{"compound": "SeTeU(101) surface", "space_group": "#62", "system": "outermost layer Te, subsurface U", "method": "r²SCAN+rVV10", "WF [eV]": 5.00}
{"compound": "KNaLaNbO5", "space_group": "P4/nmm", "system": "Pm on Na's site", "method": "r²SCAN with HSE06 band edges", "N_unpaired (excluding 4f, q = +2)": 0.00, "N_unpaired (excluding 4f, q = +1)": 1, "N_unpaired (excluding 4f, q = 0)": 0.00}
{"compound": "Ca4O5Zn", "space_group": "#79", "system": "paired Ca-on-Zn and Zn-on-Ca antisites, charge: 0", "method": "DFT (r2SCAN)", "formation energy of a close antisite pair [eV]": -0.01}
{"compound": "cuprite Cu2O", "system": "Na_Cu–Mg_Cu pair", "method": "hybrid DFT (HSE06)", "remark": "the host may rearrange around Mg_Cu–Na_Cu(-1)", "net magnetic moment of the defect with charge -1 [μ_B]": 0}